BaZnCd2O4 (P4/mmm) by DFT (PBEsol) → electronic DOS in a window of about ±0.2 eV centered on the Fermi energy 0.103 states/eV per atom
InAlCO (P3m1, trigonal), -2.4% isotropic strain within the (0001) plane by DFT (PBEsol) (remark: doubtful: the average over energy may be far from the value at the Fermi level itself, and can even change the other way) → electronic DOS in a window of about ±0.2 eV centered on the Fermi energy 0.148 states/eV per atom
CoPdNi (P3m1, trigonal) by SevenNet-0 (machine-learned potential) → compression modulus 202 GPa
Cu$_3$Al (P$\bar{3}$m1, trigonal), pressurized to 2 GPa by EAM (force field) → volume 13 Å³ per atom